Simulation summary

crystal	space group	expt.	method	remark	result
SrCaFe2O5	Pmc21	-	a study of an altermagnet's splitting in HSE06 (with r2SCAN's k-mesh correction)	from a coarse k-mesh	mean AM spin splitting at the HSE06 level 0.013 eV
TlBiPd2O6	Cccm	-	r2SCAN+rVV10	-	formation enthalpy -0.81 eV per atom
Ta3VS6	P6322	-	r2SCAN+rVV10	-	current spin polarization P (maximized over direction) 0.0 %; maximum altermagnetic spin splitting 0.00 eV; avg. altermagnetic splitting ΔE_avg 0.000 eV; altermagnetic (AM) stabilisation energy ΔE = min(E_non-AM) − min(EAM) -1.7 meV per magnetic atom
LaPt2Si2	P4/nmm	-	r2SCAN, harmonic	-	r2SCAN wavenumber of the lowest Γ-point optical phonon (negative when imaginary) 56 cm-1; r2SCAN frequency of the highest-lying Γ phonon before the LO-TO correction 342 cm-1; r2SCAN frequency of the softest cell-doubling mode (imaginary shown as negative) 26 cm-1; largest imaginary phonon frequency (r2SCAN, given as negative, 0 if none) 0 cm-1; highest phonon frequency calculated with r2SCAN 351 cm-1; mean phonon wavenumber at the r²SCAN level 175 cm-1
YMoC2	Pnma	-	DFT (PBE)	-	net magnetization 0.00 Bohr magnetons per atom
LiLaS2	I-4m2	-	HSE06 hybrid DFT	-	net magnetization 0.00 Bohr magnetons per atom
HfRu2Be3	P6/mmm	-	DFT (PBE)	-	theoretical density 8.81 g/cm3; atomisation energy per atom 5.46 eV per atom; electronic DOS g(EF) 0.73 per eV per atom
K2FeCl6	Fm-3m	-	r2SCAN+U+rVV10	-	net magnetization 0.44 Bohr magnetons per atom
TlAsTe2	I41md	-	r2SCAN+rVV10	-	theoretical density 7.22 g/cm3; decomposition energy ΔEd (compound minus competing phases) 26 meV per atom; atomisation energy per atom 2.72 eV per atom
Lu3Y12Ni2	I4/mmm	-	r2SCAN meta-GGA	-	volume per atom 29.5 A^3/atom
KCr5S8	C2/m	-	r2SCAN meta-GGA	-	energy lowering from the trial's own spin structure to the most stable one found, whether collinear or non-collinear 0.0 meV per magnetic atom; energy lowering due to spin noncollinearity with the structure frozen 0.0 meV per magnetic atom; energy gain of noncollinear order over the lowest collinear state 0.0 meV per magnetic atom; energy gain of noncoplanar order over the lowest coplanar or collinear state 0.0 meV per magnetic atom; EFM − E_min (minimum over collinear and non-collinear orders) 12 meV per magnetic atom; net magnetization after relaxing the spin orientations 0.00 T
MnFeP	P4/nmm	-	r2SCAN meta-GGA	-	volume per atom 12.8 A^3/atom
RbSbF6	R-3	-	G0W0@r2SCAN	-	minimum direct band gap Eg (G0W0 on r2SCAN) 10.54 eV; Eg,dir − Eg (G0W0 on r2SCAN) 0.03 eV
BaP2N4	P-62m	-	r2SCAN meta-GGA	-	calculated minimum vertical gap between the valence and conduction bands 4.63 eV
TlSnF3	Pc	-	r2SCAN+rVV10	-	volume per atom 18.8 A^3/atom
EuTe	P63/mmc	EuTe (NaCl type, Fm-3m): ordered moment 6.94 μB (for Eu, extrapolated to 0 K)	r2SCAN+D3	-	largest local moment 6.91 Bohr magnetons; magnetization 1.16 T; modulus of the electron spin polarization P(EF) 100 %; lowest energy among non-FM spin configurations, referenced to FM 9 meV per magnetic atom
Cs2ZnSiS4	Imm2	-	r2SCAN+rVV10	-	formation enthalpy -1.26 eV per atom
MgAgGa	Pnma	-	r2SCAN meta-GGA	-	formation enthalpy -0.14 eV per atom
Ge2AsS2	R3m	-	DFT (PBE)	-	theoretical density 4.33 g/cm3; decomposition energy ΔEd (compound minus competing phases) 63 meV per atom; atomisation energy per atom 3.48 eV per atom
Ca2Fe2IrO8	C2	-	r2SCAN meta-GGA	-	volume per atom 12.4 A^3/atom
Li2FeO3	P-1	-	r2SCAN+U	-	theoretical density 3.81 g/cm3; decomposition energy ΔEd (compound minus competing phases) -2 meV per atom
K6CaSi8	Pa-3	-	r2SCAN meta-GGA	-	calculated bandgap 2.09 eV
Ce3AlCl3	Pm-3m	-	r2SCAN meta-GGA	-	theoretical density 4.37 g/cm3; decomposition energy ΔEd (compound minus competing phases) 7 meV per atom; atomisation energy per atom 4.43 eV per atom; electronic DOS g(EF) 0.45 per eV per atom
LiSrN	P42/mmc	-	AFQMC on cohesion (against r2SCAN)	-	cohesive energy correction ΔE_coh from AFQMC -0.04 eV per atom